Calculated properties

[GGA-PBEsol] Ba2CaB2Se6 (C2/m): atomic volume = 26.5 A^3/atom
[r2SCANh] ordered AlAs0.5Sb0.5 (P-4m2), under biaxial strain of -1.2% in the (001) plane: calculated direct band gap = 1.516 eV, E(ε) − E(0) = 2.598 meV/atom, average in-plane normal stress (+ tensile, − compressive) = -1.315 GPa
[GGA-PBEsol] ScPt3Al2 (P4/mmm) (remark: without LO-TO splitting): top zone-centre optical mode = 319 cm-1
[HSE] Pb2HfTiO6 (Imm2), pressure: 8 GPa: calculated bandgap energy = 2.82 eV
[r²SCAN] ordered In0.5Al0.5P (I-42d): static ε_r = 11.0
[r2SCAN+SOC] Zn4SSeTe2 (Cm): calculated bandgap energy = 0.61 eV
[HLE17] LiAgIn2Se2S2 (C2) (remark: doubtful): m_h* (harmonic average over directions) = 0.665 m_e
[PET-OMat-S (machine-learned potential)] cubic Laves phase TiCr2, +1% strain along [111], no Poisson relaxation: E(ε) − E(0) = 1.152 meV/atom, uniaxial normal stress (compression negative) = 2.756 GPa
[PET-OMAD-S (machine-learned potential)] HfPdSn (Cmcm): E_f = -0.65 eV per atom
[SCAN] Ta2V2CN3 (P3m1): calculated bandgap energy = 0.00 eV
[rVV10] TiPt2S2Se4 (P3m1), pressure: 2 GPa: atomic volume = 20.6 A^3/atom
[HSE] TiNi2Si2 (I4/mmm): atomic volume = 12.6 A^3/atom